Computed values

According to r2SCAN+rVV10, an unsupported 8-cation-layer HfO2 (001) slab cleaved from the tetragonal P42/nmc phase (indexed to lattice parameters 3.6, 3.6 and 5.2 Å, clean slab with relaxed in-plane lattice vectors, areas of the bulk-truncated slab) (remark: not checked against measurements) has an energy of the parent bulk crystal relative to the bulk monoclinic (P21/c) phase of 127.8 meV per cation. At the r2SCAN on r2SCAN+rVV10 geometries level, a free-standing (001) slab of polar orthorhombic (Pca21) Hf0.5Zr0.5O2 with 6 cation layers (alternating hafnium and zirconium planes, polar c axis, 1 H2O taken up for every 26 Å² of each face, faces designated by the polarization as cut) (remark: not checked against measurements) shows an energy of the parent bulk crystal relative to the bulk monoclinic (P21/c) phase of 55.3 meV per cation. According to r2SCAN+rVV10, a free-standing (011) slab of polar orthorhombic (Pca21) ZrO2 with 8 cation layers (1×2 slab, polar c axis, OH⁻ and H⁺ adsorbed on the positive and negative faces respectively, 1 of each per 76 Å² cell) (remark: not checked against measurements) has an energy of the parent bulk crystal relative to the bulk monoclinic (P21/c) phase of 34.8 meV per cation.